* monoclinic PbGe2SiO8 (P2): PBE bulk modulus 182 GPa
* W3MoSi8 (P2/m): PET-OMAD-S (machine-learned potential) bulk modulus 212 GPa
* cubic SrTiO3 (strontium titanate) (Pm-3m), at the lattice parameters of SrZrO3: PET-MAD-S 1.6 (machine-learned potential) bulk modulus 79 GPa [lab value: SrTiO3 (perovskite, Pm-3m): bulk modulus = 174 GPa (isotropic aggregate)]
* rhombohedral HfZr2Nb2O10 (R-3m): MACE-MPA-0 (machine-learned potential) bulk modulus 258 GPa